PBEsol predicts that TiN (biaxially strained by +0.75% in the (001) plane) has a ρ$_{calc}$ of 5.465 g/cm^3, a mean NN distance of 2.095 Å, a shortest Ti nearest-neighbour distance of 2.095 Å, a first-shell Ti bond distance (max.) of 2.118 Å and a (001) out-of-plane strain of -0.331 %. In experiments on unstrained TiN (face-centred cubic, Fm-3m), the density is 5.4 g/cm³ (298 K).

PBEsol gives Sn3SiO8 (R-3) an a-axis lattice constant of 6.907 Å, a unit-cell edge length c of 8.818 Å, a ρ$_{calc}$ of 7.003 g/cm^3, a mean NN distance of 1.905 Å, a shortest Sn nearest-neighbour distance of 2.006 Å and a first-shell Sn bond distance (max.) of 2.164 Å.